Calculated properties

With r2SCAN+SOC, we obtain for a Zr$_\text{Y}$ center (next to 3 As, 2 Bi and 1 Se) in Y$_{4}$BiAs$_{2}$Se in P2/m, monoclinic (1 in 16) (remark: doubtful: it includes the strain energy of another functional's geometry) a substitution energy E$_{sub}$ of 1.5 eV.
With HSE, we obtain for a V$_\text{La}$ (q = 0) center (next to 1 As, 2 Bi and 3 Se) in La$_{4}$BiAsSe$_{2}$ in P2/m, monoclinic (32-atom cell) an electronic DOS in a window of about ±0.4 eV centered on the Fermi energy of 0.283 states/eV per atom.
Calculations on a two-dimensional crystal of Mg$_{2}$Al$_{2}$Se$_{3}$Te$_{2}$ in P$\bar{3}$m1, trigonal (2 layers) with r2SCAN+D4 yield a CBM effective mass of 0.27 m_0.
With r²SCAN, we obtain for the (11$\bar{2}$0) face of Zr$_{2}$GaC in R$\bar{3}$m, rhombohedral (8.2 Å film) a surface energy γ of 2.3 J/m².
Calculations on La3Se4 in I-43d with r²SCAN yield an electronic DOS in a window of about ±0.4 eV centered on the Fermi energy of 0.717 states/eV per atom.
Calculations on CaMg$_{5}$AlIn in C2/c, monoclinic with GGA-PBEsol (remark: doubtful) yield an electronic DOS in a window of about ±0.4 eV centered on the Fermi energy of 0.357 states/eV per atom.
Calculations on a neutral P vacancy (6-fold site) in YRu6P4 in P-6m2 (33-atom cell) with r²SCAN (remark: doubtful: the average over energy may be far from the value at the Fermi level itself, and can even change the other way) yield an electronic DOS in a window of about ±0.4 eV centered on the Fermi energy of 0.546 states/eV per atom.
Calculations on Fe$_{3}$Co$_{2}$Pt$_{4}$Ni in Pmm2, orthorhombic with MACE-MPA-0 (machine-learned potential) yield an average volume per atom of 13 Å^3/atom.